1. clean Mo(110), reaction MoOCl4 → MoOCl3* + Cl* at a full inhibitor layer of pyridine (bound by pyridine → C5H4N* + ½ H2; 4.6 per nm²), 1.54 nm² supercell, gas pressure 10 Pa: transition-state theory on r²SCAN+rVV10 (remark: not checked against measurements; a higher saddle may lie on the way; each molecule is taken to wait as the bound ion; from a constrained structure, not a true saddle; the top may be a constrained point on the way into the layer; with estimated vibrations) log10 of the rate constant of the reverse reaction in s⁻¹ at 400 °C 0.5
2. In-Ga-Zn oxide (amorphous, 1:1:4 metal atomic ratio), H atom (of a hydroxyl; nearest O at 0.980 and 2.08 Å; its O has Zn at 1.96 Å (which has 4 O), Zn at 2.01 Å (4 O), In at 2.36 Å (5 O)) at interstitial H (charge +1; as a hydroxyl; nearest metals Zn at 2.3 Å, Zn at 2.4 Å, Zn at 2.5 Å, Zn at 2.6 Å and In at 2.7 Å): LAK on r²SCAN geometries (remark: such values missed their lab check, which had only other elements; a learned potential made the glass) ²H quadrupolar coupling constant (C_Q) 0.250 MHz, quadrupolar asymmetry parameter ηQ 0.02
3. amorphous TiO₂ with 4.1 OH/nm², reaction O-H* + Hf(MeCp)2Me(OMe) → O-Hf(MeCp)2(OMe)* + CH4 (Hf(MeCp)2Me(OMe) = methoxo(methyl)bis(methylcyclopentadienyl)hafnium), 1.46 nm² supercell, gas pressure 10 Pa: transition-state theory on r²SCAN+rVV10 (remark: this method missed its lab check on sticking probabilities; one patch of a glass that a learned potential made) log10(net TOF / s⁻¹) at 150 °C, without competing reactions 4.1, log10(net TOF / s⁻¹) at 250 °C, without competing reactions 4.1, log10(net TOF / s⁻¹) at 350 °C, without competing reactions 3.9, log10(net TOF / s⁻¹) at 450 °C, without competing reactions 3.1
4. gaseous 1-methoxy-2-methyl-2-propanol (Hmmp), O atom (bonded to H and C), isolated molecule: r²SCAN+rVV10 O–H bond length 0.96 Å, O–C bond length 1.43 Å
5. amorphous Y₂Si₂O₇ network, reaction Y-O + HF → Y-F + H-O of one molecule with one Y-O bond, lowest located in a site search for this bond type: r²SCAN+rVV10 (remark: this method missed its lab check on reaction energies; a learned potential made the glass; the search is unsure in glasses with a metal; the attacked bond doesn't fully break) product-state energy with the free molecule plus empty glass as the zero of energy (negative = more stable) -2.31 eV
6. interstitial Al in a-SiCN:H with 21 at.% H, charge state +1, EF at midgap, averaged over the lowest-energy site of each cell: DD-PBE0 on r²SCAN geometries (remark: not checked against measurements; the glass is a bond-switching model; the guest binds to a flaw of the glass in some cells; the glass settled further in some cells) E_sol (ref. free Al atom) -5.15 eV
7. alpha-alumina (R3̄c, no. 167), Cu_Al, charge -1, spin 1/2, about C1 symmetry, nucleus: O with 4 Al at 1.84 to 2.01 Å, 4.18 Å from the atom with the most spin: r²SCAN on HSE06 geometries ¹⁷O quadrupolar coupling constant CQ 2.22 MHz, net unpaired spin inside the atomic Voronoi polyhedron 0.005 electrons
8. Al (Fm-3m), randomly placed P atoms on Al sites, 2.9 per 100 lattice sites: r²SCAN on PBEsol geometries DOS at EF 0.37 states/(eV atom)
9. (Ga, V) co-doped monoclinic ZrO₂ (P21/c) with 6.25% Ga and 6.25% V on the cation sites, σ = 0, single SQS configuration, Zr₂₈Ga₂V₂O₆₄: r²SCAN+rVV10 (remark: not checked against measurements) minimum pseudocubic lattice parameter 5.110 Å, length of the middle pseudocubic axis 5.142 Å, long-axis lattice parameter of the pseudocubic cell 5.348 Å
10. wurtzite GaN (P63mc), Pd migration by the interstitial mechanism, path: the lowest for long-range travel within one plane, charge +2: GGA-PBEsol (remark: a change of spin could lower the barrier; a rival form or path lies close; not checked against measurements) activation volume for migration (positive when the barrier increases with pressure) 3.1 Å3
11. wurtzite-structure ZnO, (0001) film, equibiaxial strain +1% (tensile positive): r2SCAN meta-GGA (remark: not checked against measurements) a lattice parameter 3.268 Å, cell length c 5.157 Å
12. Ti (P63/mmc), Co migration by the vacancy mechanism, on Ti's site, paired with a vacancy of Ti: r2SCAN meta-GGA transition-state cobalt magnetic moment 1.59 μB, transition-state relaxation volume -11.8 Å3, minimum Co-Ti distance at the transition state 2.31 Å